Computed values

| formula | case | method | remark | result |
|---|---|---|---|---|
| LaF₃(0001) | reaction La* + 3 F* + 2 Ga(NMe2)3(g) → La vacancy + LaF(NMe2)2(g) + 2 GaF(NMe2)2(g) at a top La atom (originally bonded to 9 F), 1.33 nm^2 surface supercell | RPBE//r2SCAN+rVV10 | r2SCAN+rVV10 missed its lab check on which materials etch | overall reaction energy per atom removed 4.35 eV |
| free-standing (001) slab of polar orthorhombic (Pca21) Hf₀.₅Zr₀.₅O₂ with 6 cation layers | after uptake of 1 NH₃ on each of the two surfaces of a 26 Å² cell, polar axis [001], Hf and Zr occupying alternate planes, face polarity assigned from the original cut | r2SCAN on r2SCAN+rVV10 geometries | not checked against measurements; the film left that phase as it relaxed, and what it became depends on the search; rough, as the bare film leaves this phase | energy change from the bare film (per NH3 taken up, negative if favorable) -1.093 eV |